Simulation summary

[r2SCAN+U] MoFe2O6 (Pbcn), (1 1 0) surface plane: surface energy per unit area = 0.89 J m⁻²
[DFT (r2SCAN)] TaSbO5 (Cc): magnetic moment = 0.00 μ_B/atom
[DFT (r2SCAN)] CuKTe4 (P212121): mass density = 5.12 g cm⁻³, formation energy ΔEcp relative to the most competing phases = 8 meV atom⁻¹, cohesive energy = 2.69 eV per atom
[HSE06+D3] LiBTe2 (I-42d): average volume per atom = 21.8 Å^3/atom